Simulation summary

Q: What does DFT-PBEsol give for Ta$_{5}$Nb$_{4}$Pt(110) (P4/mmm, No. 123) (9.3 Å thick layer)?
A: The surface energy γ is 2.45 J/m2.

Task: estimate the DFT (r2SCAN) result for FrSnAs(10$\bar{1}$0) (P6$_{3}$mc, No. 186) (14.6 Å thick layer).
Answer: surface energy γ 0.40 J/m2

Task: estimate the PET-MAD-S 1.6 (machine-learned potential) result for IrCuB(100) (Fdd2, No. 43) (8.6 Å thick layer).
Answer: surface energy γ 2.20 J/m2

Q: What does DFT-PBEsol give for Zr$_{4}$MnRh$_{3}$(110) (P4/mmm, No. 123) (6.8 Å thick layer)?
A: The surface energy γ is 1.87 J/m2.

Q: What does DFT-PBEsol give for the (111) surface of Fe3Sn (Pm-3m) (6.5 Å film)?
A: The surface energy γ is 1.41 J/m2.

Task: estimate the r²SCAN+SOC result for Ti$_{2}$As(001) (Pnma, No. 62) (4.1 Å thick layer) (remark: doubtful: it includes the strain energy of another functional's geometry).
Answer: surface energy γ 1.91 J/m2

Q: What does DFT (r2SCAN) give for ordered PbS$_{0.8}$Se$_{0.2}$(100) (I4/m, No. 87) (9.4 Å thick layer)?
A: The surface energy γ is 0.31 J/m2.

Q: What does PET-MAD-S 1.6 (machine-learned potential) give for the (100) surface of LaPdGeN (P4/nmm) (7.9 Å film)?
A: The surface energy γ is 1.07 J/m2.

Q: What does hybrid DFT (HSE06) give for TiRu$_{2}$Pt$_{2}$Al$_{3}$(110) (P4mm, No. 99) (10.9 Å thick layer) (remark: doubtful: it includes the strain energy of another functional's geometry)?
A: The surface energy γ is 1.93 J/m2.

Q: What does DFT (r2SCAN) give for a (100)-oriented surface of avogadrite (potassium tetrafluoroborate) (4.3 Å thick layer)?
A: The surface energy γ is 0.19 J/m2.

Q: What does PET-MAD-S 1.6+D3(BJ) (machine-learned potential) give for the (11-20) surface of Cd3HgS2Te2 (P3m1) (4.4 Å film)?
A: The surface energy γ is 0.31 J/m2.

Task: estimate the PET-OMat-S (machine-learned potential) result for the (100) surface of stannite Cu2HgGeS4 (I-42m) (13.6 Å film).
Answer: surface energy γ 0.49 J/m2

Q: What does vdW-DF3-opt1 give for Y$_{2}$Pt$_{6}$Si(001) (C2/m, No. 12) (11.7 Å thick layer) (remark: doubtful: it includes the strain energy of another functional's geometry)?
A: The surface energy γ is 1.16 J/m2.

Task: estimate the hybrid DFT (HSE06) result for the (100) surface of YAu2Ga2 (P4/nmm) (8.5 Å film) (remark: doubtful: it includes the strain energy of another functional's geometry).
Answer: surface energy γ 1.05 J/m2

Q: What does r²SCAN+rVV10 give for a (100)-oriented surface of Sc$_{2}$S$_{3}$ (scandium(III) sulfide) (Fddd, No. 70) (3.7 Å thick layer)?
A: The surface energy γ is 1.00 J/m2.

Q: What does r²SCAN+rVV10 give for CuGaOS(001) (P2$_{1}$/c, No. 14) (14.7 Å thick layer)?
A: The surface energy γ is 0.85 J/m2.

Q: What does DFT (r2SCAN) give for Sc$_{2}$SiS(11$\bar{2}$0) (R$\bar{3}$m, No. 166) (9.2 Å thick layer)?
A: The surface energy γ is 1.47 J/m2.

Q: What does hybrid DFT (HSE06) give for Sr$_{2}$Pd$_{2}$Bi$_{3}$(100) (C2/m, No. 12) (10.6 Å thick layer) (remark: doubtful: it includes the strain energy of another functional's geometry)?
A: The surface energy γ is 0.36 J/m2.

Task: estimate the EAM (force field) result for the (111) surface of Na (Im-3m) (19.3 Å film).
Answer: surface energy γ 0.17 J/m2
In experiments on Na (bcc, Im-3m), the mean surface energy is 0.273 J/m² (polycrystal, ultrasonic measurement).

Task: estimate the DFT-PBEsol result for Sr$_{2}$Ca$_{2}$SbBiO(100) (I4mm, No. 107) (9.5 Å thick layer).
Answer: surface energy γ 0.90 J/m2

Task: estimate the DFT (r2SCAN) result for Y$_{3}$Si(010) (Pnma, No. 62) (13.6 Å thick layer).
Answer: surface energy γ 1.16 J/m2

Q: What does r²SCAN+D3(BJ)-ATM give for Rb$_{2}$PdO$_{2}$(010) (Immm, No. 71) (9.2 Å thick layer)?
A: The surface energy γ is 1.12 J/m2.

Q: What does r²SCAN+SOC give for Mo$_{2}$Sb$_{3}$(100) (C2/m, No. 12) (11.8 Å thick layer) (remark: doubtful: it includes the strain energy of another functional's geometry)?
A: The surface energy γ is 0.61 J/m2.

Task: estimate the HISS+SOC result for the (010) surface of Ta3Al (Cmcm) (14.2 Å film) (remark: doubtful: it includes the strain energy of another functional's geometry).
Answer: surface energy γ 3.06 J/m2